Calculated properties

With optB88-vdW, we obtain for NiAs-type NbS in P63/mmc a frequency of the lowest Γ-point optical mode (negative values denote imaginary frequencies) of 143.7 cm⁻¹.
Calculations on Cu3Co in Pmmm with HSE06 hybrid DFT yield a frequency of the lowest Γ-point optical mode (negative values denote imaginary frequencies) of 103.8 cm⁻¹.
Calculations on Cu₃In in No. 221 with DFT-LDA yield a frequency of the lowest Γ-point optical mode (negative values denote imaginary frequencies) of 118.0 cm⁻¹.
With DFT (PBEsol), we obtain for tetragonal AgO a frequency of the lowest Γ-point optical mode (negative values denote imaginary frequencies) of 44.61 cm⁻¹, an average κL at 300 K of 3.095 W m⁻¹ K⁻¹, a κph(300 K) perpendicular to the c axis of 2.923 W m⁻¹ K⁻¹, a c-axis lattice thermal conductivity at 300 K of 3.437 W m⁻¹ K⁻¹ and an isotropic average of the lattice thermal conductivity tensor at 300 K in the absence of isotopic disorder of 3.113 W m⁻¹ K⁻¹.
With DFT (PBEsol), we obtain for HfPtNiAl in No. 216 a frequency of the lowest Γ-point optical mode (negative values denote imaginary frequencies) of 62.26 cm⁻¹.
Calculations on NbCoMo₄ in No. 35 (+0.8% isotropic strain within the (001) plane) with DFT (PBEsol) yield a frequency of the lowest Γ-point optical mode (negative values denote imaginary frequencies) of -56.54 cm⁻¹.
Calculations on Tl₂AgIrCl₆ in No. 164 with r2SCAN meta-GGA yield a frequency of the lowest Γ-point optical mode (negative values denote imaginary frequencies) of 32.38 cm⁻¹.
Calculations on Hg₃ZnS₄ in No. 215 with r2SCAN meta-GGA yield a frequency of the lowest Γ-point optical mode (negative values denote imaginary frequencies) of 21.36 cm⁻¹.